DFT results

nitrogen-doped 2H-WS$_{2}$ (P63/mmc) at a doping concentration of 2.3×10²¹ cm⁻³ (6.25% of S sites), bulk layered crystal, periodic array of neutral dopants, at the undoped r2SCAN+rVV10 lattice, no spin-orbit coupling | r2SCAN on r2SCAN+rVV10 geometries (remark: not checked against measurements; its carriers are neither clearly free nor bound) | energy of the conduction valley at 0.25 of the way from K to H relative to the band edge (undoped host) 0.169 eV | change on doping in the energy of the conduction valley at 0.25 of the way from K to H relative to the band edge -0.269 eV
W-site-doped 2H-WSe$_{2}$ (P63/mmc) with an atomic ratio V/(W + V) of 2% (3.2×10²⁰ cm⁻³), bulk layered crystal, periodic array of neutral dopants, at the undoped r2SCAN+rVV10 lattice, no spin-orbit coupling | r2SCAN on r2SCAN+rVV10 geometries (remark: not checked against measurements) | energy of the conduction valley at 0.25 of the way from K to H relative to the band edge (undoped host) 0.255 eV | change on doping in the energy of the conduction valley at 0.25 of the way from K to H relative to the band edge -0.008 eV | depth of the valence valley at K below the valence band edge (undoped host) 0.225 eV | change on doping in the depth of the valence valley at K below the valence band edge -0.025 eV
Se-site-doped 2H-WSe$_{2}$ (P63/mmc) with an atomic ratio As/(Se + As) of 2.08% (6.7×10²⁰ cm⁻³), bulk layered crystal, periodic array of neutral dopants, at the undoped r2SCAN+rVV10 lattice, no spin-orbit coupling | LAK on r2SCAN+rVV10 geometries (remark: not checked against measurements) | energy of the conduction valley at 0.25 of the way from K to H relative to the band edge (undoped host) 0.262 eV | change on doping in the energy of the conduction valley at 0.25 of the way from K to H relative to the band edge -0.002 eV | depth of the valence valley at K below the valence band edge (undoped host) 0.222 eV | change on doping in the depth of the valence valley at K below the valence band edge -0.016 eV
W-site-doped 2H-WSe$_{2}$ (P63/mmc) with an atomic ratio Ta/(W + Ta) of 3.12% (5.0×10²⁰ cm⁻³), bulk layered crystal, periodic array of neutral dopants, at the undoped r2SCAN+rVV10 lattice, no spin-orbit coupling | LAK on r2SCAN+rVV10 geometries (remark: not checked against measurements) | energy of the conduction valley at 0.25 of the way from K to H relative to the band edge (undoped host) 0.263 eV | change on doping in the energy of the conduction valley at 0.25 of the way from K to H relative to the band edge 0.014 eV | depth of the valence valley at K below the valence band edge (undoped host) 0.223 eV | change on doping in the depth of the valence valley at K below the valence band edge -0.033 eV
2H-MoSe2 (P63/mmc) with Nb on 4.17% of the Mo sites (6.7×10²⁰ cm⁻³), bulk layered crystal, periodic array of neutral dopants, at the undoped r2SCAN+rVV10 lattice, no spin-orbit coupling | TASK on r2SCAN+rVV10 geometries (remark: not checked against measurements) | energy of the conduction valley at 0.25 of the way from K to H relative to the band edge (undoped host) 0.032 eV | change on doping in the energy of the conduction valley at 0.25 of the way from K to H relative to the band edge 0.019 eV | depth of the valence valley at K below the valence band edge (undoped host) 0.330 eV | change on doping in the depth of the valence valley at K below the valence band edge -0.064 eV
2H-MoSe2 (P63/mmc) with Ta on 2% of the Mo sites (3.2×10²⁰ cm⁻³), bulk layered crystal, periodic array of neutral dopants, at the undoped r2SCAN+rVV10 lattice, no spin-orbit coupling | r2SCAN on r2SCAN+rVV10 geometries (remark: not checked against measurements) | energy of the conduction valley at 0.25 of the way from K to H relative to the band edge (undoped host) 0.179 eV | change on doping in the energy of the conduction valley at 0.25 of the way from K to H relative to the band edge 0.003 eV | depth of the valence valley at K below the valence band edge (undoped host) 0.323 eV | change on doping in the depth of the valence valley at K below the valence band edge -0.041 eV
2H-phase WS$_{2}$ (P63/mmc) with 12.5% substitution of V for W (dopant density 2.3×10²¹ cm⁻³), bulk layered crystal, periodic array of neutral dopants, at the undoped r2SCAN+rVV10 lattice, no spin-orbit coupling | TASK on r2SCAN+rVV10 geometries (remark: not checked against measurements) | energy of the conduction valley at 0.25 of the way from K to H relative to the band edge (undoped host) 0.022 eV | change on doping in the energy of the conduction valley at 0.25 of the way from K to H relative to the band edge -0.092 eV
Se-site-doped 2H-MoSe$_{2}$ (P63/mmc) with an atomic ratio P/(Se + P) of 2.08% (6.7×10²⁰ cm⁻³), bulk layered crystal, periodic array of neutral dopants, at the undoped r2SCAN+rVV10 lattice, no spin-orbit coupling | TASK on r2SCAN+rVV10 geometries (remark: not checked against measurements) | energy of the conduction valley at 0.25 of the way from K to H relative to the band edge (undoped host) 0.032 eV | change on doping in the energy of the conduction valley at 0.25 of the way from K to H relative to the band edge -0.022 eV | depth of the valence valley at K below the valence band edge (undoped host) 0.330 eV | change on doping in the depth of the valence valley at K below the valence band edge 0.060 eV
W-site-doped 2H-WSe$_{2}$ (P63/mmc) with an atomic ratio Nb/(W + Nb) of 3.12% (5.0×10²⁰ cm⁻³), bulk layered crystal, periodic array of neutral dopants, at the undoped r2SCAN+rVV10 lattice, no spin-orbit coupling | LAK on r2SCAN+rVV10 geometries (remark: not checked against measurements) | energy of the conduction valley at 0.25 of the way from K to H relative to the band edge (undoped host) 0.263 eV | change on doping in the energy of the conduction valley at 0.25 of the way from K to H relative to the band edge 0.017 eV | depth of the valence valley at K below the valence band edge (undoped host) 0.223 eV | change on doping in the depth of the valence valley at K below the valence band edge -0.029 eV
S-site-doped 2H-WS$_{2}$ (P63/mmc) with an atomic ratio Br/(S + Br) of 1% (3.7×10²⁰ cm⁻³), bulk layered crystal, periodic array of neutral dopants, at the undoped r2SCAN+rVV10 lattice, no spin-orbit coupling | LAK on r2SCAN+rVV10 geometries (remark: not checked against measurements; its carriers are neither clearly free nor bound) | energy of the conduction valley at 0.25 of the way from K to H relative to the band edge (undoped host) 0.163 eV
nitrogen-doped 2H-MoSe$_{2}$ (P63/mmc) at a doping concentration of 2.0×10²¹ cm⁻³ (6.25% of Se sites), bulk layered crystal, periodic array of neutral dopants, at the undoped r2SCAN+rVV10 lattice, no spin-orbit coupling | HSE06 on r2SCAN+rVV10 geometries (remark: not checked against measurements; its carriers are neither clearly free nor bound) | energy of the conduction valley at 0.25 of the way from K to H relative to the band edge (undoped host) 0.172 eV | depth of the valence valley at K below the valence band edge (undoped host) 0.274 eV
W-site-doped 2H-WSe$_{2}$ (P63/mmc) with an atomic ratio Ta/(W + Ta) of 4.17% (6.7×10²⁰ cm⁻³), bulk layered crystal, periodic array of neutral dopants, at the undoped r2SCAN+rVV10 lattice, no spin-orbit coupling | TASK on r2SCAN+rVV10 geometries (remark: not checked against measurements) | energy of the conduction valley at 0.25 of the way from K to H relative to the band edge (undoped host) 0.096 eV | change on doping in the energy of the conduction valley at 0.25 of the way from K to H relative to the band edge 0.026 eV | depth of the valence valley at K below the valence band edge (undoped host) 0.222 eV | change on doping in the depth of the valence valley at K below the valence band edge -0.049 eV